Simulation summary

RPBE on rescaled rev-vdW-DF2 geometries predicts that H_Si in MoSi$_2$(112) (tetragonal phase, Si termination, depth 0.5 Å) (H at the side of the vacancy, vacancy formation included) (remark: the same calculation in rev-vdW-DF2 missed its lab check on pure metals) has a substitution energy (H taken from gaseous ½ H2, Si returned to solid Si) of 0.88 eV and a segregation energy (from the like site 4.4 Å deep, negative if this site is favored) of -1.56 eV. r2SCAN+rVV10 predicts that the band of the symmetric Hf-O stretch of OH bonded to two Hf (mixed with the symmetric Hf-O stretch of O bonded to two Hf; 3 modes per cell) at the reacting site before the step (O)2HfCl2* + H2O → (O)2HfCl(OH)* + HCl (earlier: HfCl4 binds at O-H and loses Cl as HCl, then the grafted group loses Cl as HCl to another O-H) on hydroxylated ($\bar{1}$11)-oriented monoclinic HfO$_2$ surface with 2.3 × 10¹⁴ terminal and 2.3 × 10¹⁴ bridging OH per cm² (cell area 1.3 nm²) (remark: less sure, as it couples to atoms that were held) has a share of the named motion in the band of 66 %.